compound  symmetry  functional  V/N [Å³ per atom]
Hg₂Mg₃S₄Se  No. 119  PBEsol  24